Computed values

crystal, case, theory, remark, result
bare Ru(0001), "reaction MoCl5 → MoCl4* + Cl* at a full inhibitor layer of acetic acid (bound by AcOH → C2H3O2* + ½ H2; 7.6 per nm²), less one molecule per cell,, 1.57 nm² cell", rev-vdW-DF2//r2SCAN+rVV10, "not checked against measurements; from a constrained structure, not a true saddle; the inhibitors move aside, over an unknown barrier; the top may be a constrained point on the way into the layer", "transition-state energy (relative to the separated reactants) -0.71 eV; shift of the transition-state energy by the inhibitor (inhibited less uninhibited surface, each at its best site) 4.37 eV"
non-crystalline SiO2 with 4.1 surface OH groups per square nanometer, "reaction O-H* + RuO4 → O-RuO3(OH)* at a full inhibitor layer of benzotriazole (bound by benzotriazole + OH* → C6H4N3* + H2O; 2.1 per nm²), A = 1.45 nm² per cell", r2SCAN+rVV10, not checked against measurements; one patch of a glass that a learned potential made; the slab has a lower form, "transition-state energy (relative to the separated reactants) 0.87 eV; activation barrier (from the adsorbed state) 1.52 eV; shift of the transition-state energy by the inhibitor (inhibited less uninhibited surface, each at its best site) 0.24 eV; reaction energy (from the separated reactants to the adsorbed products) 0.64 eV"
clean tungsten (110) surface, "reaction [C2H5O]* + Hf(NEtMe)4 → NEtMe* + [C2H5O]Hf(NEtMe)3 (Hf(NEtMe)4 = tetrakis(ethylmethylamido)hafnium) at a full inhibitor layer of ethanol (bound by EtOH → C2H5O* + ½ H2; 6.7 per nm²), A = 1.48 nm² per cell", r2SCAN+rVV10, "not checked against measurements; a structure isn't fully relaxed; an inhibitor lifts off the surface, over an unknown barrier; from a constrained structure, not a true saddle", transition-state energy (relative to the separated reactants) 4.05 eV; activation barrier (from the adsorbed state) 4.86 eV
non-crystalline Al2O3 with 7.2 surface OH groups per square nanometer, "reaction O-H* + Mo(NMe2)4 → O-Mo(NMe2)3* + HNMe2 (Mo(NMe2)4 = tetrakis(dimethylamido)molybdenum) at a full inhibitor layer of aniline (bound by aniline + OH* → C6H6N* + H2O; 4.5 per nm²), A = 1.11 nm² per cell", r2SCAN+rVV10, "not checked against measurements; from a constrained structure, not a true saddle; its electronic state is in doubt; one patch of a glass that a learned potential made; other bonds change too; the slab has a lower form", "transition-state energy (relative to the separated reactants) 10.37 eV; activation barrier (from the adsorbed state) 11.03 eV; shift of the transition-state energy by the inhibitor (inhibited less uninhibited surface, each at its best site) 11.51 eV"
"TiN (100), bare", "reaction Ru(chd)(CO)3 → C9H7O3Ru* + H* (by C-H scission, on the surface's metal atoms; Ru(chd)(CO)3 = tricarbonyl(1,3-cyclohexadiene)ruthenium) at a full inhibitor layer of butylphosphonic acid (bound by BuPO3H2 → PC4H10O3* + ½ H2; 5.6 per nm²), A = 1.78 nm² per cell", rev-vdW-DF2//r2SCAN+rVV10, "not checked against measurements; a surface atom is drawn up, over an unknown barrier; from a constrained structure, not a true saddle; its electronic state is in doubt", "transition-state energy (relative to the separated reactants) 9.67 eV; activation barrier (from the adsorbed state) 9.99 eV; shift of the transition-state energy by the inhibitor (inhibited less uninhibited surface, each at its best site) 9.53 eV"
non-crystalline HfO2 with 6.7 surface OH groups per square nanometer, "reaction [C4H4N]* + HfCp(NMe2)3 → NMe2* + [C4H4N]Hf(C5H5)(NMe2)2 (HfCp(NMe2)3 = (cyclopentadienyl)tris(dimethylamido)hafnium) at a full inhibitor layer of pyrrole (bound by pyrrole + OH* → C4H4N* + H2O; 3.3 per nm²), less one molecule per cell,, A = 1.19 nm² per cell", optB88-vdW//r2SCAN+rVV10, "not checked against measurements; from a constrained structure, not a true saddle; one patch of a glass that a learned potential made", transition-state energy (relative to the separated reactants) -0.27 eV; activation barrier (from the adsorbed state) 1.37 eV
amorphous Si3N4 surface with 4.3 NH2 nm⁻² and 4.3 NH nm⁻², "reaction N-H* + Ru(tmm)(CO)3 → N-Ru(CO)3(tmm·H)* (Ru(tmm)(CO)3 = tricarbonyl(trimethylenemethane)ruthenium) at a full inhibitor layer of acetic acid (bound by AcOH + NH2* → C2H3O2* + NH3; 4.3 per nm²), A = 1.16 nm² per cell", HSE06-D3(BJ)//r2SCAN+rVV10, not checked against measurements; its edge-sharing tetrahedra may be unusually reactive; one patch of a glass that a learned potential made; other bonds change too; the slab has a lower form, "transition-state energy (relative to the separated reactants) 2.11 eV; activation barrier (from the adsorbed state) 2.78 eV; shift of the transition-state energy by the inhibitor (inhibited less uninhibited surface, each at its best site) 1.76 eV; reaction energy (from the separated reactants to the adsorbed products) 1.09 eV"
hydroxylated monoclinic ZrO2(-111) with 4.5 bridging OH nm⁻², "reaction MoO2Br2 → MoO2Br* + Br*, A = 1.33 nm² per cell", rev-vdW-DF2//r2SCAN+rVV10, "r2SCAN+rVV10 missed its lab check on barriers; an approximate top, which may be no true saddle; an unconfirmed saddle", transition-state energy (relative to the separated reactants) -2.15 eV